DFT results

compound, symmetry, case, method, result
(001) Fe8Sn surface, "I4/mmm, no. 139", 5.3 Å film, PET-OMat-S (machine-learned potential), specific surface energy 1.99 J/m^2
Pd2Au5Ag2, -, "slab model of the (001) surface, about 8 Å thick (on the ordered crystal's own axes), with Hg for the outermost Au", HSE06, work function Φ 4.33 eV